DFT results

Formula, Space group, System, Theory, Remark, Charge-state +1 formation energy (EF at the VB maximum) [eV], Defect formation energy at mid-gap [eV]
ordered Mg0.5Zn0.5O, Pmc21, "H substituting for O (HO), an ordered alloy, on the 2a site with 2 Mg + 2 Zn neighbours at a mean 1.98 Å, in the growth that favours it most, with chemical potentials relative to the elements of -0.71 eV for H and -3.28 eV for O", r2SCAN with HSE06 band edges, the host itself is unstable; the chemical potentials are unsure; not checked against measurements, -0.98, 0.96